Computed values

Within ωB97X-D3(BJ), gaseous Ir(HCOO)(chd) (chd: 1,3-cyclohexadiene) is found to have a μ of 1.64 D.
gaseous InCl2(iPr-amd) (iPr-amd: N,N'-diisopropylacetamidinato) was studied in PBE0-D3(BJ), where its molecular dipole moment equals 6.58 D, its HOMO energy level equals -6.68 eV, its calculated ΔE$_{HOMO}$-LUMO equals 5.65 eV, its zero-point energy (ZPE) equals 647.4 kJ/mol, its standard-state entropy at 298 K equals 581 J/(mol K) and its ω of the strongest IR band (harmonic) equals 1571 1/cm.
a two-atom system of uncharged Hf and Bi in free space (for the lowest state found, signed by the polarity of the bismuth end) was studied in scalar-relativistic r²SCAN, where its electric dipole moment at an internuclear distance of 0.45 Å equals -2.77 D, its electric dipole moment at an internuclear distance of 0.5 Å equals -2.39 D, its electric dipole moment at an internuclear distance of 0.6 Å equals -5.77 D, its electric dipole moment at an internuclear distance of 0.7 Å equals -5.50 D, its electric dipole moment at an internuclear distance of 0.8 Å equals -4.87 D and its electric dipole moment at an internuclear distance of 0.9 Å equals -4.74 D.
gaseous TaEt4 was studied in PBE0-D3(BJ), where its molecular dipole moment equals 0.00 D, its HOMO energy level equals -4.12 eV, its calculated ΔE$_{HOMO}$-LUMO equals 2.88 eV, its zero-point energy (ZPE) equals 661.6 kJ/mol, its standard-state entropy at 298 K equals 550 J/(mol K) and its ω of the strongest IR band (harmonic) equals 3023 1/cm.
Within ωB97M-V without VV10//ωB97X-D3(BJ), gaseous NiCl2(OMe2) (name: dichloro(dimethyl ether)nickel) is found to have a dipole moment μ of 5.42 D.
Within ωB97M-V without VV10//ωB97X-D3(BJ), gaseous InMe2(Me-amd) (name: (N,N'-dimethylacetamidinato)dimethylindium) is found to have a dipole moment μ of 2.25 D.
gaseous CH3CHCCCH2 was studied in PBE0-D3(BJ), where its molecular dipole moment equals 0.80 D, its HOMO energy level equals -6.71 eV, its calculated E$_{LUMO}$ − E$_{HOMO}$ equals 5.35 eV, its zero-point energy (ZPE) equals 233.5 kJ/mol and its S$_m$° (T = 298 K) equals 314 J/(mol K).
gaseous BMe3(OMe2) was studied in PBE0-D3(BJ), where its molecular dipole moment equals 3.61 D, its HOMO energy level equals -7.55 eV, its calculated ΔE$_{HOMO}$-LUMO equals 7.22 eV, its zero-point energy (ZPE) equals 518.0 kJ/mol, its standard-state entropy at 298 K equals 412 J/(mol K) and its ω of the strongest IR band (harmonic) equals 914 1/cm.
gaseous In(hmds)3 (hmds: bis(trimethylsilyl)amido) was studied in PBE0-D3(BJ), where its molecular dipole moment equals 0.01 D, its HOMO energy level equals -6.74 eV, its calculated ΔE$_{HOMO}$-LUMO equals 5.91 eV, its zero-point energy (ZPE) equals 1804.4 kJ/mol, its standard-state entropy at 298 K equals 1119 J/(mol K) and its ω of the strongest IR band (harmonic) equals 881 1/cm.
Within PBE0-D3(BJ), gaseous RhCp(vtms)(CO) (vtms: vinyltrimethylsilane) is found to have a molecular dipole moment of 1.80 D, a HOMO energy level of -5.88 eV, a calculated ΔE$_{HOMO}$-LUMO of 5.12 eV, a zero-point energy (ZPE) of 653.3 kJ/mol, a standard-state entropy at 298 K of 555 J/(mol K) and an ω of the strongest IR band (harmonic) of 2088 1/cm.
gaseous Ru(Me-amd)2(CO)2 (Me-amd: N,N'-dimethylacetamidinate) was studied in ωB97X-D3(BJ), where its μ equals 4.55 D.
Within scalar-relativistic r²SCAN, a two-atom system of uncharged Cl and Ca in free space (for the lowest state found, signed by the polarity of the calcium end) is found to have an electric dipole moment at an internuclear distance of 1 Å of 1.00 D, an electric dipole moment at an internuclear distance of 1.1 Å of 0.88 D, an electric dipole moment at an internuclear distance of 1.2 Å of -0.90 D, an electric dipole moment at an internuclear distance of 1.3 Å of -0.16 D, an electric dipole moment at an internuclear distance of 1.4 Å of 1.08 D and an electric dipole moment at an internuclear distance of 1.5 Å of 1.45 D.
a two-atom system of uncharged Be and Ca in free space (for the lowest state found, signed by the polarity of the calcium end) was studied in scalar-relativistic r²SCAN, where its electric dipole moment at an internuclear distance of 2.2 Å equals 2.13 D, its electric dipole moment at an internuclear distance of 2.4 Å equals 2.61 D, its electric dipole moment at an internuclear distance of 2.6 Å equals 3.04 D and its electric dipole moment at an internuclear distance of 2.8 Å equals 1.44 D.
Within ωB97M-V without VV10//ωB97X-D3(BJ), gaseous Ga(vinyl)2 (name: divinylgallium) is found to have a dipole moment μ of 0.38 D.
Within scalar-relativistic r²SCAN, a two-atom system of uncharged H and N in free space (for the lowest state found, signed by the polarity of the nitrogen end) is found to have an electric dipole moment at an internuclear distance of 0.25 Å of -1.14 D, an electric dipole moment at an internuclear distance of 0.3 Å of -1.30 D, an electric dipole moment at an internuclear distance of 0.35 Å of -1.42 D, an electric dipole moment at an internuclear distance of 0.4 Å of -1.50 D, an electric dipole moment at an internuclear distance of 0.45 Å of -1.56 D and an electric dipole moment at an internuclear distance of 0.5 Å of -1.60 D.
a two-atom system of uncharged Ti and Rb in free space (for the lowest state found, signed by the polarity of the rubidium end) was studied in scalar-relativistic r²SCAN, where its electric dipole moment at an internuclear distance of 0.6 Å equals 2.71 D, its electric dipole moment at an internuclear distance of 0.7 Å equals 2.16 D, its electric dipole moment at an internuclear distance of 0.8 Å equals 1.63 D, its electric dipole moment at an internuclear distance of 0.9 Å equals 0.87 D, its electric dipole moment at an internuclear distance of 1 Å equals 0.43 D and its electric dipole moment at an internuclear distance of 1.1 Å equals -0.04 D.
gaseous Sr(C5Me5) (name: (pentamethylcyclopentadienyl)strontium) was studied in ωB97M-V without VV10//ωB97X-D3(BJ), where its dipole moment μ equals 0.32 D.
Within PBE0-D3(BJ), gaseous AsMe2(SH) is found to have a molecular dipole moment of 1.51 D, a HOMO energy level of -7.03 eV, a calculated ΔE$_{HOMO}$-LUMO of 6.49 eV, a zero-point energy (ZPE) of 218.9 kJ/mol, a standard-state entropy at 298 K of 355 J/(mol K) and an ω of the strongest IR band (harmonic) of 590 1/cm.
Within PBE0-D3(BJ), gaseous Ca(dmamp)2 (dmamp: 1-dimethylamino-2-methyl-2-propoxo) is found to have a molecular dipole moment of 3.68 D, a HOMO energy level of -5.85 eV, a calculated ΔE$_{HOMO}$-LUMO of 5.35 eV, a zero-point energy (ZPE) of 1043.6 kJ/mol, a standard-state entropy at 298 K of 648 J/(mol K) and an ω of the strongest IR band (harmonic) of 2989 1/cm.
gaseous Ru(MeCp)2 (name: bis(methylcyclopentadienyl)ruthenium) was studied in ωB97M-V without VV10//ωB97X-D3(BJ), where its dipole moment μ equals 0.50 D and its rotationally averaged electronic polarisability in the static limit equals 23.1 Å3.
Within PBE0-D3(BJ), gaseous AsMe2F is found to have a molecular dipole moment of 2.49 D, a HOMO energy level of -7.21 eV, a calculated ΔE$_{HOMO}$-LUMO of 6.77 eV, a zero-point energy (ZPE) of 198.6 kJ/mol, a standard-state entropy at 298 K of 332 J/(mol K) and an ω of the strongest IR band (harmonic) of 643 1/cm.
Within PBE0-D3(BJ), gaseous Zn(iPrCp)2 is found to have a molecular dipole moment of 1.41 D, a HOMO energy level of -5.69 eV, a calculated ΔE$_{HOMO}$-LUMO of 5.24 eV, a zero-point energy (ZPE) of 880.7 kJ/mol, a standard-state entropy at 298 K of 574 J/(mol K) and an ω of the strongest IR band (harmonic) of 792 1/cm.
gaseous H2S (name: hydrogen sulfide) was studied in ωB97M-V without VV10//ωB97X-D3(BJ), where its dipole moment μ equals 0.96 D.
Within PBE0-D3(BJ), gaseous Ti(NMe2)3(SMe) is found to have a molecular dipole moment of 2.53 D, a HOMO energy level of -5.93 eV, a calculated ΔE$_{HOMO}$-LUMO of 5.08 eV, a zero-point energy (ZPE) of 746.0 kJ/mol, a standard-state entropy at 298 K of 597 J/(mol K) and an ω of the strongest IR band (harmonic) of 2976 1/cm.